Calculated properties

tetragonal Cs3FeBr5 (space group I4/mcm), chlorine incorporated on the bromine sublattice (next to 1 Fe), 1 out of 20 by r2SCAN+rVV10 → substitution energy -0.33 eV
Nb2V3Al (space group R-3m), Hf substituting for V, 1 in 12 by r2SCAN+SOC (remark: doubtful: it includes the strain energy of another functional's geometry) → substitution energy 0.85 eV
trigonal Ag2Cu (space group P-3m1), nickel incorporated on the silver sublattice (site 2 of 3), 1 out of 24 by HSE06 → substitution energy 0.86 eV
triclinic Zr6B2CS3 (space group P-1), chlorine incorporated on the sulfur sublattice (site 1 of 2), 1 out of 9 by r2SCAN → substitution energy 0.94 eV
chalcopyrite CuInS2, calcium incorporated on the copper sublattice, 1 out of 8 by r2SCAN → substitution energy -1.76 eV
tetragonal MgCdSSe (space group P4/mmm), zinc incorporated on the magnesium sublattice, 1 out of 8 by PBEsol → substitution energy 1.84 eV
tetragonal FeCu4S4 (space group I-42m), manganese incorporated on the iron sublattice, 1 out of 4 by LDA (remark: doubtful: it includes the strain energy of another functional's geometry) → substitution energy -0.21 eV
tetragonal MnFePt3Ni3 (space group P-4m2), chromium incorporated on the manganese sublattice, 1 out of 4 by PBEsol → substitution energy 0.44 eV